Compound & Space group & Functional & Theoretical minimum direct band gap [eV] \\
\hline
BeCdZn$_{2}$Se$_{4}$ (beryllium cadmium zinc selenide) & Cm, no. 8 & DD-RSH-CAM & 2.855 \\
GaZn$_{2}$NO$_{2}$ & Cmc2$_{1}$, no. 36 & hybrid DFT (HSE06) & 2.607 \\